DFT results

Sb₂Te₃/PtO₂ bilayer was studied in HSE06 with r²SCAN's spin-orbit shift, where its calculated energy gap of PtO₂ equals 3.429 eV and its calculated energy gap of Sb₂Te₃ equals 0.718 eV.
Within HSE06+SOC, GaN/In₀.₁₂₅Al₀.₅Ga₀.₃₇₅N, (0001) orientation, at the in-plane lattice constant of GaN (remark: this method failed a lab check: barrier for holes) is found to have a valence band discontinuity ΔE_v (positive if higher in GaN) of 0.132 eV.
a Be contact on H-terminated diamond(111) was studied in DFT (r2SCAN), where its areal energy density of the interface equals 0.60 J/m².
Nb(110) on top of Al-terminated LiAlO₂(101) was studied in r²SCAN+rVV10, where its interlayer distance at the interface equals 1.79 angstrom.
cubic SrF₂(110)/face-centered cubic Au(110) was studied in r²SCAN+rVV10 (remark: an idealized interface; this method failed its lab check), where its relaxed-ion inverse interface capacitance equals 0.4 m²/F and its relaxed-ion interfacial contribution to the equivalent oxide thickness equals 0.1 angstrom.
cubic BeSe(100) on top of cubic SrO(100) was studied in r²SCAN+rVV10 with HSE06 band edges, where its valence band discontinuity ΔE_v (positive if higher in BeSe) equals 2.00 eV and its conduction band discontinuity ΔE_c (positive if higher in BeSe) equals 0.56 eV.
a Mg₃Nb gate on a-Al₂O₃ was studied in DFT (r2SCAN) (remark: a learned potential made the glass; this method failed a lab check: effective work function on HfO₂), where its effective work function of the metal on the dielectric equals 3.476 eV.
Within r²SCAN+rVV10, Pm-3m BaMoO3(110) on I-42d CdSnP2(110) (remark: this method failed a lab check: work of separation) is found to have a work of separation W_sep of 1.28 J/m².
Within r²SCAN with HSE06 band edges, an AuSn contact on Ga₂AsSb(001) (remark: this method failed its lab check) is found to have an electron injection barrier of 0.31 eV and a hole injection barrier of 0.11 eV.
Zn(0001) on top of S-terminated Ti₂SC(0001) was studied in r²SCAN+rVV10, where its work of separation W_sep equals 1.09 J/m², its W_ad (capped at 2γ_metal) equals 1.09 J/m², its contact angle equals 27 degrees and its interlayer distance at the interface equals 2.57 angstrom.
Within r²SCAN+rVV10, orthorhombic CaZrO₃(010)/face-centered cubic Au(100) (remark: an idealized interface; this method failed its lab check) is found to have a clamped-ion inverse interface capacitance of -0.7 m²/F and an additional equivalent oxide thickness (EOT) with clamped ions of -0.2 angstrom.
P-4m2 Si3Ge(210) [diamond structure (310)] on Pna21 BiInO3(100) was studied in r²SCAN+rVV10 with HSE06 band edges, where its valence band discontinuity ΔE_v (positive if higher in Si₃Ge) equals 2.48 eV.
I4/mcm CuAl2(110) on I4/mmm CaO2(001) was studied in r²SCAN+rVV10 with HSE06 band edges (remark: this method failed a lab check: a barrier's change between two metals on one substrate), where its electron injection barrier equals 2.53 eV and its hole injection barrier equals 2.58 eV.
Within r²SCAN+rVV10, Pnma Ni3B(011) on R-3m RbTmO2(10-14) is found to have a shortest interatomic distance across the interface of 1.91 angstrom and an interface dipole potential of 3.11 eV.
Within r²SCAN with HSE06 band edges, a crystalline TaYN₂ gate on a-ZrO₂, interfacial oxygen 7 nm⁻² (remark: a learned potential made the glass; doubtful) is found to have a hole injection barrier of 3.954 eV.
Within DFT (r2SCAN), a PdIn contact on 3C-SiC(001) is found to have an areal energy density of the interface of 0.74 J/m².